Computed values

When a B atom occupying a C lattice site adjacent to a Ge atom occupying a Si lattice site in 4H-SiC (P6_3mc) (4H polytype, charge +1, spin 1, on the hexagonal site of Si and the quasi-cubic site of C, about C1 symmetry, nucleus: Ge with 3 C at 1.94 to 1.96 Å and 1 B at 2.04 Å, part of the defect, 2.04 Å from the atom with the most spin) is calculated with DD-PBE0 on HSE06 geometries (remark: the ground state is unsure), the net spin on the atom (in its Voronoi cell) is 0.080 electrons.
When a Sr atom occupying a Hf lattice site in monoclinic HfO2 (charge -1, spin 1/2, about C1 symmetry, nucleus: Hf with 7 O at 2.03 to 2.28 Å, 3.89 Å from the atom with the most spin) is calculated with DD-PBE0 on HSE06 geometries (remark: this charge is never the stable one), the net spin on the atom (in its Voronoi cell) is 0.006 electrons.
We ran DD-PBE0 on HSE06 geometries on a substitutional Au atom adjacent to a substitutional Sn atom in diamond cubic Si (Fd-3m) (charge +1, spin 1, about C3v symmetry, nucleus: Si with 3 Si at 2.34 to 2.36 Å and 1 Au at 2.42 Å, 2.42 Å from the atom with the most spin, mean of 3 alike) (remark: the ground state is unsure) and found that its net spin on the atom (in its Voronoi cell) is 0.225 electrons.
We ran PBEsol on HSE06 geometries on a La atom occupying a Zr lattice site adjacent to a N atom occupying an O lattice site in monoclinic ZrO2 (P2_1/c) (charge +3, spin 1/2, on the O site with 3 Zr at a mean 2.09 Å, about C1 symmetry, nucleus: Zr with 7 O at 2.02 to 2.30 Å and 1 N at 2.58 Å, 2.58 Å from the atom with the most spin) and found that its net spin on the atom (in its Voronoi cell) is 0.008 electrons.